First-principles data

K4PbF6 (R-3c), neutral K vacancy (V(K)) (8-fold site), periodic cell with 44 atoms / DFT (LDA) / M_tot per cell 1 μB
U3O8 (P-62m), Hf substituting for U (Hf(U)), 16.7% Hf-doped / LDA+U / M_tot per cell 2 μB / largest atomic spin magnetic moment 0.819 μB
Na2NiPbO4 (P2/m), F substituting for O (F(O)) (next to 3 Na, 2 Ni and 1 Pb), 6.25% F-doped / LDA+U (remark: doubtful: the moment doesn't fit the electron count, so bands are partly filled on this k-mesh) / M_tot per cell 8.483 μB / largest atomic spin magnetic moment 1.688 μB
Mg5ZnO6 (P4/mmm), Au substituting for Zn (Au(Zn)), substitution level 1/4 / DSH (remark: doubtful) / M_tot per cell 0.000 μB / largest atomic spin magnetic moment 0.000 μB
SrB2PtO6 (R-3), Co substituting for B (Co(B)), substitution level 1/8 / TASK / M_tot per cell 3.998 μB / largest atomic spin magnetic moment 2.985 μB
Na6OTe2 (P-3m1), neutral Cu at an interstitial site (Cu(i)), periodic cell with 27 atoms / LDA+U (remark: doubtful) / M_tot per cell 0.009 μB / largest atomic spin magnetic moment 0.000 μB
kyanite (Al2SiO5), Mo substituting for Si (Mo(Si)) (site 2 of 2), substitution level 1/4 / MS-B86bl / M_tot per cell 2.001 μB / largest atomic spin magnetic moment 1.588 μB
ε-InSe, Cr substituting for In (Cr(In)) (site 1 of 2), 25% Cr-doped / TASK (remark: doubtful: the moment doesn't fit the electron count, so bands are partly filled on this k-mesh) / M_tot per cell 3.51 μB / largest atomic spin magnetic moment 3.421 μB
chalcopyrite AgAlSe2, Co substituting for Al (Co(Al)), 25% Co-doped / DFT-PBEsol (remark: doubtful) / M_tot per cell 2.008 μB
Cs2NaVF6 (R-3m), neutral vanadium vacancy (Vac(V)) (site 2 of 2), periodic cell with 40 atoms / DFT-PBEsol / M_tot per cell 3 μB / largest atomic spin magnetic moment 1.302 μB
Mg3V2O8 (R-3m), Sn substituting for vanadium (Sn(V)), substitution level 1/4 / optB86b-vdW+U / M_tot per cell 1 μB / largest atomic spin magnetic moment 0.241 μB
Hf2ZrSiC4 (P3m1), Al substituting for Si (Al(Si)), substitution level 1/4 / DFT-PBEsol (remark: doubtful) / M_tot per cell 0.218 μB / largest atomic spin magnetic moment 0.029 μB
monoclinic InVO4 (C2/m), Nb substituting for In (Nb(In)) (site 1 of 2), 12.5% Nb-doped / DFT-PBEsol / M_tot per cell 2 μB / largest atomic spin magnetic moment 0.366 μB
CdMn2Br6, S substituting for Br (S(Br)) in a sheet, substitution level 1/24 / r2SCAN+rVV10 / M_tot per cell 39 μB / largest atomic spin magnetic moment 4.605 μB
P (Amm2), neutral monovacancy (V(P)) (site 1 of 4), periodic cell with 24 atoms / r2SCAN+rVV10 (remark: doubtful: the moment doesn't fit the electron count, so bands are partly filled on this k-mesh) / M_tot per cell 0.552 μB / largest atomic spin magnetic moment 0.051 μB
Sn5GeSe6 (C2/m), neutral Sn-on-Se antisite (site 1 of 2), 36-atom cell / hybrid DFT (HSE06) (remark: doubtful) / M_tot per cell 0.000 μB
Ca2MnWN4 (Pmn21), neutral Ca-on-Mn antisite, 32-atom cell / r2SCAN+rVV10 / M_tot per cell 5 μB / largest atomic spin magnetic moment 4.054 μB
Ag2InBSe4 (I-4), Ti substituting for In, 1 in 4 / DFT-PBEsol / M_tot per cell 0.948 μB / largest atomic spin magnetic moment 0.744 μB
Mg5Zn3O8 (P3m1), neutral Mg vacancy (V(Mg)) (site 2 of 5), periodic cell with 48 atoms / OFR2 / M_tot per cell 1.999 μB / largest atomic spin magnetic moment 0.204 μB
RbAg3Se2 (P-3m1), Br substituting for Se (Br(Se)), substitution level 1/12 / DFT (r2SCAN) / M_tot per cell 1 μB / largest atomic spin magnetic moment 0.168 μB
zircon-type LuVO4 (I41/amd), W substituting for Lu, 25% W / DFT (r2SCAN) / M_tot per cell 1 μB
Fr4AuBr3 (Cmmm), neutral Au vacancy (V(Au)), periodic cell with 32 atoms / r2SCAN+rVV10 / M_tot per cell 1 μB / largest atomic spin magnetic moment 0.023 μB
Cs3H2Br (P-3m1), neutral Cs vacancy (V(Cs)) (next to 6 H), periodic cell with 24 atoms / DFT (r2SCAN) / M_tot per cell 1 μB / largest atomic spin magnetic moment 0.064 μB
Ag2MnSnS4 (I-4), Al substituting for Sn, 1 in 4 / DFT-PBEsol (remark: doubtful) / M_tot per cell 0.001 μB / largest atomic spin magnetic moment 3.847 μB